Simulation summary

## anatase titanium(IV) oxide
HSE results
calculated E$_{g}$: 3.57 eV
observed: band gap 3.23 eV (anatase)

## CsRbV$_{2}$N$_{4}$ (space group F$\bar{4}$3m), uniaxial strain ∥ [110]: -2%
DD-RSH-CAM results
calculated E$_{g}$: 1.36 eV

## YScPd$_{2}$ (space group Fm$\bar{3}$m)
DFT-LDA results
calculated E$_{g}$: 0.00 eV

## Mg$_{2}$Cd$_{3}$Se$_{2}$S$_{3}$ (space group Cm)
SCAN+rVV10 results
calculated E$_{g}$: 1.94 eV

## InSb$_{3}$SSe$_{5}$ (space group Cm)
evGW@r²SCAN results
calculated E$_{g}$: 0.85 eV

## Li$_{3}$BiSe$_{3}$S (space group Cm)
rev-vdW-DF2 results
calculated E$_{g}$: 0.52 eV

## α-SnS (space group Pnma), -3.6% biaxial strain in the (010) plane
HSE results
calculated E$_{g}$: 1.37 eV
observed: unstrained SnS (Pnma): band gap 1.1 eV

## Ge$_{2}$Si (space group Imm2)
HSEsol results
calculated E$_{g}$: 0.99 eV

## Zr$_{5}$VNb$_{6}$ (space group Imm2)
r²SCAN results
calculated E$_{g}$: 0.00 eV

## InAlPAs (space group R3m)
HSE results
calculated E$_{g}$: 1.98 eV

## SnSTe (space group C2/m), +1.6% equibiaxial strain in (100)
DFT-LDA results
calculated E$_{g}$: 0.00 eV

## InAl4PAs4 (space group R3m), +3% biaxial strain in the (0001) plane, other dimensions held
HSE results
calculated E$_{g}$: 1.64 eV